DFT results

crystal  symmetry  system  functional  remark  result
CaRhZn  Pnma  (010) surface, 6.6 Å film  DFT (LDA)  -  density of states within about 0.2 eV of the Fermi energy 0.491 states/eV per atom
rhombohedral intermetallic Ti4CuAl3  R3m  -  optB88-vdW  -  density of states within about 0.2 eV of the Fermi energy 0.819 states/eV per atom
Pt2Cu  -  (0001) film, about 13 Å thick, with Au for the outermost Pt  DFT (LDA)  -  density of states within about 0.2 eV of the Fermi energy 0.525 states/eV per atom
tetragonal intermetallic Mg2Pd  I4/mcm  (101) surface, 4.2 Å slab  r²SCAN+SOC  doubtful  density of states within about 0.2 eV of the Fermi energy 0.430 states/eV per atom
tetragonal intermetallic Ti3Cu  P4/mmm  (110) surface, 6.1 Å slab  SOGGA  -  density of states within about 0.2 eV of the Fermi energy 1.787 states/eV per atom
HfTa2Al2  -  (100) film, about 11 Å thick (on the ordered crystal's own axes), with Ga for the outermost Al  DFT (r2SCAN)  -  density of states within about 0.2 eV of the Fermi energy 0.812 states/eV per atom
tetragonal intermetallic Pt3Au  P4/mmm  -  DFT-PBEsol  -  density of states within about 0.2 eV of the Fermi energy 1.409 states/eV per atom; average Fermi velocity 3.364 10⁵ m/s
monoclinic intermetallic V10Mo  C2/m  (001) surface, 5.6 Å slab  HISS  -  density of states within about 0.2 eV of the Fermi energy 0.496 states/eV per atom
tetragonal intermetallic Fe4Pt4Ni  I4/mmm  (100) surface, 16.1 Å slab  hybrid DFT (HSE06)  -  density of states within about 0.2 eV of the Fermi energy 0.345 states/eV per atom; spin polarization near the Fermi level -26.74 %; largest on-site spin moment 3.457 μB
monoclinic intermetallic CaMg3Zn  P21/m  (010) surface, 8.5 Å slab  HSEsol  doubtful  density of states within about 0.2 eV of the Fermi energy 0.374 states/eV per atom
trigonal cobalt silicide Co3Si2  P-3m1  (10-10) surface, 9.7 Å slab  hybrid DFT (HSE06)  -  density of states within about 0.2 eV of the Fermi energy 0.278 states/eV per atom
La3In2Ge  P-3m1  (10-10) surface, 18.6 Å film  AM05  -  density of states within about 0.2 eV of the Fermi energy 0.808 states/eV per atom